Computed values

At the r²SCAN level, Ga4N3As (Cm) shows a density of electronic states g(E) within roughly 0.2 eV on either side of the Fermi level of 0.058 states/eV per atom.
At the HISS level, tetragonal Co3Pd (P4/mmm) (remark: doubtful: the cells may be in different spin or electronic states, so their differences needn't come from the stated change) shows a largest atomic spin magnetic moment of 2.233 Bohr magnetons.
At the PBEsol+DMFT level, Co replacing Rh in A15 Cr3Rh (Pm-3n) (1-in-8 replacement) (remark: doubtful: the result may owe much to the strain of another method's geometry) shows a maximum dynamically screened moment of a d shell in the paramagnetic state of 1.053 Bohr magnetons and a maximum instantaneous local moment of a d shell of 2.376 Bohr magnetons.
According to LDA, a (110)-oriented cubic SrAuBi surface (F-43m) (7.5-Å-thick slab) has an IP of 3.93 eV.
At the PBEsol level, a (100)-oriented tetragonal HfTaNb surface (I4mm) (5.0-Å-thick slab) shows a surface energy σ of 2.21 J m⁻².
At the PET-OMat-S (machine-learned potential) level, Li replacing Ge in cubic Fe2CoGe (F-43m) (1-in-8 replacement) shows a substitution energy E_sub of 1.27 eV.
At the r2SCAN+SOC level, a (10-11)-oriented rhombohedral FeNi6 surface (R-3) (4.1-Å-thick slab) shows a vacuum work function of 4.19 eV.
Experiment gives undoped I (Cmce) a band gap of 1.24 eV. According to r²SCAN, a neutral I vacancy (site 1 of 4) in monoclinic iodine (C2) (cell size N_atoms = 24) has a calculated maximum gap around the Fermi energy of 0.349 eV and a calculated E_gap (HOMO-LUMO) of 0.175 eV.
At the MS-PBEl level, trigonal Pd2SbTe3 (P-3) shows a density of electronic states g(E) within roughly 0.4 eV on either side of the Fermi level of 0.461 states/eV per atom.
According to MN15, Rb2Ag2HfTe4 (C222) has a calculated band gap of 3.22 eV.
At the PBEsol+D3 level, the (0001) surface of α-Ga2O3 (R-3c) (6.7 Å film) (remark: doubtful: it includes the strain energy of another functional's geometry) shows a surface energy σ of 1.65 J m⁻².
At the HSE06 level, tetragonal Ca2Sc2Sb2P (I4/mmm) shows a density of electronic states g(E) within roughly 0.2 eV on either side of the Fermi level of 0.525 states/eV per atom.
According to PBEsol, Co replacing Ir in tetragonal ZrTaIr2 (P4/mmm) (1-in-16 replacement) has a substitution energy E_sub of 1.01 eV.
At the HSE06 level, tetragonal Fe2MnGeN (I4/mcm) (remark: not the ground state) shows a total magnetic moment per atom of 1.59 μB/atom.
According to PBEsol+U, a (11-20)-oriented trigonal BaOsCoO6 surface (P312) (7.6-Å-thick slab) has a total magnetic moment per atom of 0.33 μB/atom.
According to PBEsol, a (110)-oriented tetragonal Ti2TaRh3 surface (P4/mmm) (6.2-Å-thick slab) has a surface energy σ of 2.33 J m⁻².
According to r2SCAN+rVV10, Cr replacing Mg in ilmenite-type magnesium metasilicate (1-in-8 replacement) (remark: doubtful: the run may have ended in a false, metastable or unconverged electronic or spin state) has a substitution energy E_sub of 3.61 eV.
At the r2SCAN+rVV10 level, a two-dimensional (2D) nanosheet of Ni5SiSe2 shows a calculated E_gap (HOMO-LUMO) of 0.000 eV.
According to HSE06, a (10-10)-oriented rhombohedral Mg4Rh2PtAu surface (R-3m) (3.8-Å-thick slab) has a vacuum work function of 3.74 eV.
According to r2SCAN+SOC, the (110) surface of B2 ScPt (Pm-3m) (13.8 Å film) has a density of electronic states g(E) within roughly 0.2 eV on either side of the Fermi level of 0.577 states/eV per atom.
At the LDA level, a sheet of SbBO3 (P-1) (1 layer) shows an electron affinity χ of 2.85 eV.
At the PBEsol+DMFT level, monoclinic TiPt3CuAg (Pm) shows a maximum dynamically screened moment of a d shell in the paramagnetic state of 0.094 Bohr magnetons, a maximum instantaneous local moment of a d shell of 1.556 Bohr magnetons and a quasiparticle mass enhancement of 1.056.
At the PBEsol level, Ge replacing W in D019 WCo3 (P63/mmc) (1-in-6 replacement) shows an a of 5.032 Å, a unit-cell parameter c of 4.040 Å, an avg. dopant–NN distance (12 neighbors) of 2.515 Å and a volume change per atom of -0.691 %.
At the r²SCAN level, Fe replacing Co (next to 2 B) in cubic Co21Ga2B6 (Fm-3m) (1-in-21 replacement) shows a density of electronic states g(E) within roughly 0.4 eV on either side of the Fermi level of 0.892 states/eV per atom, a DOS spin polarization near EF of -59.29 %, a total spin moment ms of the cell of 26.24 Bohr magnetons and a largest atomic spin magnetic moment of 2.694 Bohr magnetons.
According to r²SCAN, a (101)-oriented tetragonal Zr4NiCu surface (P4/mcc) (4.0-Å-thick slab) has a calculated band gap of 0.00 eV.
According to PET-OMat-S (machine-learned potential), Ca4Pt2Pd (R-3m) has a GH of 21.81 GPa, a Young's modulus (Voigt–Reuss–Hill average) of 57.44 GPa, a second-order elastic constant C11 of 80.27 GPa, a second-order elastic constant C12 of 40.65 GPa, a second-order elastic constant C13 of 38.07 GPa and a second-order elastic constant C33 of 77.31 GPa.
According to r²SCAN, Er replacing Sn in tetragonal ordered Si0.5Ge0.25Sn0.25 (P-4m2) (1-in-8 replacement) has a calculated maximum gap around the Fermi energy of 0.433 eV and a calculated E_gap (HOMO-LUMO) of 0.000 eV.
At the PBEsol level, the (110) surface of Ag4Sn (I4/m) (9.2 Å film) shows a vacuum work function of 4.08 eV.
According to r²SCAN, tetragonal Zr2AuGe2 (P4/mbm) has an a of 6.867 Å, a unit-cell parameter c of 3.904 Å, a crystal density of 9.466 g/cm3, a mean nearest-neighbour distance of 2.613 Å and a closest atom–atom distance of 2.458 Å.
At the MS0 level, a two-dimensional (2D) nanosheet of monoclinic MnGeCl4 (C2/m) (2 monolayers) shows an electron affinity χ of 3.49 eV.
At the r²SCAN level, a (110)-oriented cubic YAgCuIn surface (F-43m) (7.1-Å-thick slab) shows a vacuum work function of 3.85 eV.
At the PBEsol level, a (11-20)-oriented rhombohedral Sr2CuO2Br surface (R-3m) (8.0-Å-thick slab) shows an electron affinity χ of 1.68 eV.